Task: estimate the HSE06 result for monoclinic SrPb$_{2}$O$_{2}$I$_{2}$ in #12.
Answer: calculated minimum direct band gap 3.461 eV

Task: estimate the SevenNet-l3i5+D3(BJ) (machine-learned potential) result for trigonal RbK2I3 in #164.
Answer: cell volume per atom 45 A^3/atom

Task: estimate the HSE06+D3(BJ) result for InSbS3 in Cmc21 (on the lattice of InAsS3) (remark: without LO-TO splitting).
Answer: top zone-centre optical mode 361 cm⁻¹

Q: What does PET-MAD-S 1.6 (machine-learned potential) give for LaCu4Pd in F-43m?
A: The cell volume per atom is 15 A^3/atom.